Simulation summary

A Pb_Mg center in tetragonal ordered Mg₀.₅Zn₀.₅Se (space group P4̄m2) (chemically ordered alloy) was studied in DD-RSH-CAM, where its shortest Pb–Se bond length, q = +2 equals 2.62 Å, its Δr(Pb) from the lattice site, q = +2 equals 0.01 Å, its shortest Pb–Se bond length, q = +1 equals 2.74 Å, its Δr(Pb) from the lattice site, q = +1 equals 0.01 Å, its shortest Pb–Se bond length, q = 0 equals 2.85 Å and its Δr(Pb) from the lattice site, q = 0 equals 0.02 Å.